First-principles data

formula; symmetry; method; result
AuInLiSn; #216; WC; D(E) averaged from about 0.2 eV below to about 0.2 eV above EF 0.461 states/eV per atom
InPSr; #187; GGA-PBE; atomic volume 28 A^3/atom